Computed values

HSE06@PBE run on monoclinic Sn4AsF4Cl [Cm], (010) plane strained biaxially by +3%, remaining dimensions unchanged finished: calculated smallest direct gap = 1.260 eV
GW (G₀W₀@PBE) run on trigonal ordered GaTe0.25Se0.75 [P3m1] finished: calculated smallest direct gap = 1.264 eV